First-principles data

1. GeS4Sn3 (R3, no. 146): r2SCANh static εr 22
2. Al3As5In2 (C2, no. 5): r2SCANh static εr 11
3. hafnium oxide (C2/m, no. 12): PBE0 static εr 20 [expt.: HfO2 (phase not stated): static permittivity 21 (approximate value)]
4. BeP2Si (Pna21, no. 33): r2SCAN static εr 10
5. MoTeO6 (R-3): r2SCAN static εr 54
6. δ-lithium aluminate: r2SCAN static εr 14
7. ZnAlON (Pna21): r2SCANh static εr 9
8. Al4MgTe7 (C2, no. 5): HSEsol static εr 9
9. Ir2Ni3O18Pt3Rh4 (P3, no. 143): r2SCAN+U, with HSE06's ε∞ static εr 11
10. Mg2AlTaN4 (Pc): r2SCAN static εr 9
11. Mg2O8Ti3 (P-1, no. 2): PBE0 static εr 22
12. CuKMgS4Si (Pc, no. 7): r2SCAN static εr 8
13. coesite (silica) (C2/c, no. 15): r2SCAN static εr 5 [expt.: SiO2 (amorphous): static permittivity 3.9 (298 K)]
14. aluminum fluoride (Fd-3m, no. 227): r2SCAN static εr 4 [expt.: AlF3 (R-3c): static permittivity 6]
15. orthorhombic yttrium tungstate (Pbcn, no. 60): r2SCAN static εr 6
16. α-sodium antimony disulfide: r2SCAN static εr 24
17. Al3As3BeSe (Pmn21, no. 31): HSEsol static εr 10
18. AsBiO3 (Pc, no. 7): r2SCAN+D4 static εr 16
19. hexagonal La2O3 (P-3m1): r2SCAN static εr 26 [expt.: static permittivity 30 (approximate value)]
20. AgN4Pa3S2 (I-4m2, no. 119): HSE06 static εr 47
21. TiO2 (Pbcn): r2SCANh static εr 196 [expt.: TiO2 (phase not stated): static permittivity 100 (same at 1 MHz)]
22. WMoO6 (P-1): r2SCAN+U static εr 51
23. LaN2O4SrTaZr (P21, no. 4): HSE06 static εr 56
24. Zn2I5Cl (P21/m): r2SCANh static εr 6